Computed values

LDA predicts that a parallel bilayer of SnSe2 on ZrSe2 in AbC AbC stacking (sites lettered from the bottom, anions in capitals, strained to a common lattice) (remark: not checked against measurements) has a VBM relative to the vacuum level above of -5.804 eV and a conduction band edge with respect to the vacuum level above the slab of -5.573 eV. r2SCAN+rVV10 gives a 5-layer stack of WSe2 in AbA BcB AbA BcB CaC stacking (sites lettered from the bottom, anions in capitals) (remark: not checked against measurements) a valence-band maximum (VBM) at Γ vs. vacuum above the slab of -5.128 eV, a share of the VBM partial charge density in layer 1 from the bottom of 4 %, a share of the VBM partial charge density in layer 2 from the bottom of 22 %, a share of the VBM partial charge density in layer 3 from the bottom of 32 %, a share of the VBM partial charge density in layer 4 from the bottom of 32 % and a share of the VBM partial charge density in layer 5 from the bottom of 10 %. optB86b-vdW gives the AbA-CaC-AbA-BaB stacking polytype of 4-layer WS2 (sites lettered from the bottom, anions in capitals) (remark: not checked against measurements) a VBM relative to the vacuum level above of -5.374 eV and a conduction band edge with respect to the vacuum level above the slab of -4.222 eV. r2SCAN+rVV10 predicts that NbOI2-structured monolayer NbOCl2 (at +1% biaxial strain, relaxed from a polar start) (remark: not checked against measurements) has a valence band maximum relative to the vacuum above (at X) of -6.254 eV and a conduction band minimum at Y relative to the top vacuum level of -5.100 eV. rev-vdW-DF2 with spin-orbit coupling gives a 5-layer stack of MoS2 in AbA BcB CaC BcB CaC stacking (sites lettered from the bottom, anions in capitals) (remark: not checked against measurements) a valence-band maximum (VBM) at Γ vs. vacuum above the slab of -5.556 eV, a share of the VBM partial charge density in layer 1 from the bottom of 3 %, a share of the VBM partial charge density in layer 2 from the bottom of 21 %, a share of the VBM partial charge density in layer 3 from the bottom of 42 %, a share of the VBM partial charge density in layer 4 from the bottom of 27 % and a share of the VBM partial charge density in layer 5 from the bottom of 6 %. LDA predicts that a parallel two-layer stack with ZrS2 (AbC) below and PtSe2 (BcA) above (sites lettered from the bottom, anions in capitals, strained to a common lattice) (remark: not checked against measurements) has a VBM relative to the vacuum level above of -5.780 eV and a conduction band edge with respect to the vacuum level above the slab of -5.376 eV. rev-vdW-DF2 gives Janus MoSSe (S-Mo-Se from bottom to top) on monolayer WSe2 with AbA CaC stacking (sites lettered from the bottom, anions in capitals, strained to a common lattice) (remark: not checked against measurements) a VBM relative to the vacuum level above of -4.622 eV and a conduction band edge with respect to the vacuum level above the slab of -4.015 eV. HSE06 on r2SCAN+rVV10 geometries predicts that a 180°-twisted SnS2 bilayer with AbC AcB stacking (under a vertical pressure of 1 GPa, sites lettered from the bottom, anions in capitals) (remark: not checked against measurements) has an E_VBM − E_vac(top) at 0.32 of the way from Γ to M of -7.363 eV, a share of the VBM partial charge density in layer 1 from the bottom of 55 %, a share of the VBM partial charge density in layer 2 from the bottom of 45 %, a conduction band edge at M with respect to the vacuum level above the slab of -5.032 eV, a share of the CBM partial charge density in layer 1 from the bottom of 38 % and a share of the CBM partial charge density in layer 2 from the bottom of 62 %. LDA predicts that bilayer InSe (parallel, AbbA BccB stacking) (at -1% biaxial strain, sites lettered from the bottom, anions in capitals) (remark: not checked against measurements) has a VBM relative to the vacuum level above of -5.851 eV and a conduction band edge with respect to the vacuum level above the slab of -4.617 eV. rev-vdW-DF2 with spin-orbit coupling gives a BN monolayer on a polar CuInP2Se6 monolayer (√7×√7 on 1×1 cells, rotated by 19°, the polar layer strained to fit, the polar layer's dipole towards BN, which lies on its side with the Cu) (remark: not checked against measurements) a valence band maximum relative to the vacuum above (at Γ in the supercell's folded zone) of -5.570 eV, a share of the VBM partial charge density in layer 1 from the bottom of 100 %, a share of the VBM partial charge density in layer 2 from the bottom of 0.00 %, a conduction band minimum at the supercell Γ point relative to the vacuum level above of -4.848 eV, a share of the CBM partial charge density in layer 1 from the bottom of 99 % and a share of the CBM partial charge density in layer 2 from the bottom of 1 %. HSE06 on r2SCAN+rVV10 geometries predicts that SnS-structured monolayer GeSe (at -2% strain along the armchair axis with the other axis held, relaxed from a polar start) (remark: not checked against measurements) has a valence band maximum relative to the vacuum above (at 0.78 of the way from Γ to X) of -4.927 eV and an energy of the conduction band bottom at 0.80 of the Γ-to-Y line with the top-side vacuum level set to zero of -3.223 eV. optB86b-vdW gives a 5-layer stack of BN in Ab Ca Bc Ca Ab stacking (sites lettered from the bottom, anions in capitals) (remark: not checked against measurements) a VBM relative to the vacuum level above of -5.772 eV and a conduction band edge with respect to the vacuum level above the slab of -1.572 eV. optB86b-vdW predicts that a 3-layer stack of WSi2N4 in AbBcBbA CaAbAaC AbBcBbA stacking (sites lettered from the bottom, anions in capitals) (remark: not checked against measurements) has a VBM relative to the vacuum level above of -5.144 eV and a conduction band edge with respect to the vacuum level above the slab of -3.233 eV. optB86b-vdW predicts that a 7-layer stack of H-MoTe2 in AbA BcB CaC AbA BcB CaC AbA stacking (sites lettered from the bottom, anions in capitals) (remark: not checked against measurements) has a VBM relative to the vacuum level above of -5.030 eV and a conduction band edge with respect to the vacuum level above the slab of -4.368 eV. rev-vdW-DF2 with spin-orbit coupling predicts that a stack of α-In2Se3-type Ga2Se3 (fourfold side down), α-In2Se3-type Ga2Se3 (fourfold side down) and α-In2Se3-type Ga2Se3 (fourfold side up) (bottom to top) in AbBcA BcCaB CbAaC stacking (sites lettered from the bottom, anions in capitals) (remark: not checked against measurements; rough, as the gap is nearly or fully closed) has an E_VBM − E_vac(top) at 0.29 of the way from Γ to M of -4.981 eV, a share of the VBM partial charge density in layer 1 from the bottom of 0.00 %, a share of the VBM partial charge density in layer 2 from the bottom of 80 %, a share of the VBM partial charge density in layer 3 from the bottom of 20 %, a CBM energy at the Γ point referenced to the top-surface vacuum level of -4.937 eV and a share of the CBM partial charge density in layer 1 from the bottom of 85 %. optB86b-vdW predicts that monolayer InSe on a polar monolayer of α-In2Se3-type Al2Te3 (1×1 on 1×1 cells, the polar layer strained to fit, the polar layer's dipole away from InSe, which lies on its sixfold side) (remark: not checked against measurements) has a VBM relative to the vacuum level above of -5.600 eV and a conduction band edge with respect to the vacuum level above the slab of -4.807 eV.